At the r²SCAN level, Ga substituting for Ge in Sr2GeAsSb (P-1) (1 in 6) shows a substitutional energy of -0.35 eV.
At the MS-B86bl level, Nb2RhAl3 (P63/mmc) shows a formation energy per atom of -0.63 eV per atom.
At the GGA-PBEsol level, a neutral Bi vacancy (11-fold site) in Ba4Bi2O (P21/m) (28-atom cell) (remark: doubtful) shows a total magnetic moment per cell of 0.498 μ_B and a largest atomic spin magnetic moment of 0.006 μ_B.
At the r²SCAN level, hexagonal Mg2FeGa3 (10-10) (P63/mmc) (slab thickness = 9.0 Å) (remark: doubtful) shows a workfunction of 3.83 eV.